Computed values

formula  system  theory  remark  ΔE_max of the proposed path vs. adsorbed reactant [eV]  highest energy on the proposed pathway, referenced to products adsorbed on separate slabs [eV]  coverage-induced shift of the proposed path's energy maximum (vs. clean surface, gas-phase reference) [eV]
the reaction SiH2SiH2* → 2 SiH2* on Si-terminated Mo3Si(110) precovered with 4.4 Cl per nm²  1.35 nm² cell  r2SCAN+rVV10//rev-vdW-DF2  the same calculation in rev-vdW-DF2 missed its lab check on clean surfaces' barriers; the barrier may be too high, as the path starts above the reactants' lowest state; no saddle was found on the path  0.69  1.06  -0.39